Simulation summary

## thermal ALD of Rh on Rh(111) from [RhCl(CO)2]2, then Zn(C2H5)2, doses: 10 Pa for 2 s then 100 Pa for 10 s, with 5 s purges
a mean-field microkinetic model on r²SCAN+rVV10//rev-vdW-DF2 (worse than guessing on published processes) results
remark: this model missed its lab check; the model has no sink for the precursor's carbon, so any that stays limits growth; saturation is unsure, as dense layers rebuild the surface; the slab's lower magnetic state isn't used; the cycles deposit an excess of the co-reactant's metal, off the film's composition, with solid C favoured; the co-reactant alone keeps depositing its own metal; the outcome rests on a by-product's vapour pressure, which is very unsure
net Rh growth per cycle (200 °C): 0.84 atoms/nm²